Computed values

crystal; symmetry; system; theory; remark; result
Fe8Pt3Ni; Pmmm; neutral Fe vacancy (site 4 of 5), 48-atom cell; r²SCAN; -; "average displacement of first-nearest-neighbor atoms away from the defect site -0.050 angstrom; displacement d_max of the most displaced host atom 0.113 angstrom"
Sr2CuSi; #160; K incorporated on the Sr sublattice (K(Sr)) (site 2 of 2), sublattice concentration 1/26; r²SCAN; -; electronic density of states near the Fermi level (within about 0.4 eV) 0.587 states/eV per atom
tetragonal SrNbO3; -; (100) facet, 11.3 Å thick film; HSE06; -; electronic density of states near the Fermi level (within about 0.2 eV) 0.279 states/eV per atom
Ta10Nb; C2/m; -; GGA-PBEsol; -; softest optical mode frequency at q = 0 (negative if unstable) 74.32 cm⁻¹
Ga4AlN3P2; #5; (100) facet, 11.5 Å thick film; GGA-PBEsol; -; E_vac − E_VBM 5.4 eV
Ba2ThAg2Se5; #12; (010) facet, 4.3 Å thick film; HSE06; -; calculated VBM–CBM gap 2.8 eV
BaAgSeF; #129; (100) facet, 4.3 Å thick film; optPBE-vdW; -; E_vac − E_VBM 4.5 eV
SrRuGe3; I4mm; (100) surface, 13.3 Å film; HISS; -; electronic density of states near the Fermi level (within about 0.2 eV) 0.399 states/eV per atom
Y3ScGeBiTe2; Pm; -; PET-MAD-S 1.6 (machine-learned potential); -; formation enthalpy -1.3 eV atom⁻¹
ScGeBiTe4; #160; nanosheet, 1L; evGW0@r2SCAN; -; calculated VBM–CBM gap 1.5 eV
HfPd2O6; P-31m; -; SG4; -; V/N 11 Å³/atom
Si4C3Ge; Pmc21; neutral Ge-on-Si antisite (next to 2 C), 32-atom cell, from the pure elements; GGA-PBEsol; -; E_f 0.6 eV
Ag2VPO6; C2/m; -; GGA-PBEsol; -; formation enthalpy -1.7 eV atom⁻¹
Mg2CdHgTe4; #82; Sb incorporated on the Te sublattice (Sb(Te)), sublattice concentration 1/16; r²SCAN; doubtful; "net spin magnetisation per cell 1 μ_B; largest atomic spin magnetic moment 0.270 μ_B"
Zr10Ga6C; #162; Ti incorporated on the Zr sublattice (Ti(Zr)) (site 3 of 3), 5% Ti doping; LDA; -; electronic density of states near the Fermi level (within about 0.4 eV) 0.850 states/eV per atom
NiAgCu3; #160; (11-20) facet, 5.2 Å thick film; r²SCAN; -; work function φ 4.3 eV
CrMnFeNi5; #71; -; TM; doubtful: it includes the strain energy of another functional's geometry; E_mix (ref. CrFe2Ni5 and CrMn2Ni5, both I4/mmm) -40.14 meV/atom
Ga2AlAs3; #20; In incorporated on the Ga sublattice (In(Ga)) (site 1 of 2), sublattice concentration 1/8; HSE06; -; "calculated largest gap near E_F 1.699 eV; calculated E_LUMO − E_HOMO 1.699 eV"
Na2Cu2ZrS4; #12; (001) facet, 6.5 Å thick film; r²SCAN; -; electron affinity χ 2.4 eV
CsAlTe2; #5; -; GGA-PBEsol; -; "lattice parameter a 13.69 angstrom; cell length b 8.058 angstrom; c 6.676 angstrom"
MgBeGe2P3Sb; #1; -; r²SCAN; -; calculated VBM–CBM gap 0.9 eV
V5WRu4; #123; -; PET-MAD-S 1.6 (machine-learned potential); -; formation enthalpy -0.3 eV atom⁻¹
In8Bi4Se3S; #21; -; r²SCAN; -; electronic density of states near the Fermi level (within about 0.4 eV) 0.299 states/eV per atom
Sb4SeTe5; #8; neutral antisite Se on the Te sublattice (Se(Te)) (site 3 of 5), supercell size: 30 atoms; LDA; -; "calculated largest gap near E_F 0.229 eV; calculated E_LUMO − E_HOMO 0.229 eV"